First-principles data

Compound, Space group, System, Functional, Remark, Result
HfSn4SSe9, -, "P substituting for Se (site 2 of 9) in a sheet, 1 in 18", AM05, doubtful: it includes the strain energy of another functional's geometry, energy of substitution 2.18 eV
Ag3Cu2, R-3m, -, HSE06, doubtful: it includes the strain energy of another functional's geometry, heat of formation 0.08 eV atom⁻¹
Ni4Cu3Zn, I4/mmm, "(100) surface plane, 5.9 Å thick", r2SCAN, -, surface energy σ 2.01 J/m²
SrMgAg, Pnma, "(100) surface plane, 7.7 Å thick", PET-MAD-S 1.6 (machine-learned potential), -, surface energy σ 0.74 J/m²
Ti3B4, C2/m, "C-for-B substitution (3-fold site), 1/20 substitution", PBEsol, -, N(E) within ~0.4 eV of EF 0.387 states/eV per atom
Ca2MgO3, P-3m1, "As-for-O substitution (next to 3 Ca and 3 Mg), 1/12 substitution", LDA, -, total magnetic moment per cell 1 μB; maximum local spin moment 0.637 μB
ZnMoO4, P2/c, "Mg substituting for Mo, 1 in 4", r2SCAN, -, total magnetic moment per cell 4 μB; maximum local spin moment 0.869 μB
CaZrMn4Si4, P4/mmm, "Al-for-Si substitution (site 2 of 2), 1/16 substitution", PBEsol, "doubtful: the average over energy may be far from the value at the Fermi level itself, and can even change the other way", degree of spin polarisation around EF 1.73 %
O2I, P2_1/c, "neutral missing I atom (4-fold site), 24-atom simulation cell, O-rich chemical potentials", rVV10, -, formation enthalpy 0.87 eV
BaZrP2, R-3m, "neutral Zr vacancy, 28-atom cell", HSE06, "doubtful: the average over energy may be far from the value at the Fermi level itself, and can even change the other way", N(E) within ~0.4 eV of EF 0.402 states/eV per atom
alpha-Y2NCl3, -, "neutral missing Cl atom (8-fold site), 24-atom cell, chemical potentials of the pure elements", PET-OMat-S (machine-learned potential), -, formation enthalpy 3.99 eV
Sc6BSe5, C2/m, "neutral native Se interstitial, 36-atom cell, chemical potentials of the pure elements", r2SCAN+D3(BJ)-ATM, -, formation enthalpy 2.22 eV